Computed values

Q: What does r2SCAN give for Cl at the Σ = 9 (221)[1-10] symmetric tilt grain boundary in fcc Cu (Cu-site substitution, solute areal density 2.61 nm⁻²)?
A: The nearest-neighbour Cl–Cu spacing (minimum) is 2.39 angstrom, the net atomic charge of the Cl solute from Bader analysis is -0.62 e and the additional expansion perpendicular to the boundary plane vs. the clean boundary is 0.24 angstrom.